{"formula": "Be2Ti", "sg": "P6/mmm", "xc": "PBEsol+DMFT", "largest screened d-shell local moment in the paramagnetic phase [μB]": 0.251, "max. instantaneous d moment [μB]": 1.730, "mass enhancement m*/m": 1.201}